{"compound": "amorphous SiO2 with 4.1 OH per nm²", "system": "band of the O-H stretch of weakly hydrogen-bonded OH bonded to Si (one mode per cell) at the reacting site after the step O-H* + SiH2I2 → O-SiH2I* + HI, 1.5 nm² cell", "method": "r²SCAN+rVV10", "remark": "such values missed their lab check in r2SCAN+rVV10; one small patch, and a learned potential made the glass; the product may have lower forms", "harmonic frequency ω [cm-1]": 3634, "vibrational wavenumber in the harmonic approximation with hydrogen exchanged for deuterium [cm-1]": 2648}
{"compound": "hydrogen-terminated silicon (100)-(2×1) with one hydrogen atom at each end of every dimer", "system": "band of the rock of CH2 bonded to C and Si (mixed with the rock of CH2 bonded to two C; one mode per cell) at the reacting site after the step Si-H* + Si(nPr)Cl3 → Si-Si(nPr)Cl2* + HCl, 1.2 nm² surface cell", "method": "rev-vdW-DF2", "remark": "the product may have lower forms", "harmonic frequency ω [cm-1]": 671}